| formula | space group | theory | mean distance from the O site to its 2 nearest neighbours [Å] |
|---|---|---|---|
| K2AgAuO2 | C2/m | r²SCAN | 2.039 |
| C5H10N2O2 | C2/c | HSE06+D3 | 1.429 |